Computed values

With derived from r2SCAN+rVV10, and from the RPA on the lowest face (on RPBE's orbitals, with r2SCAN+rVV10's relaxation), we obtain for tetragonal Ca4Bi2O (space group I4/mmm) a Griffith fracture toughness KIc from the RPA surface energy of 0.29 MPa √m.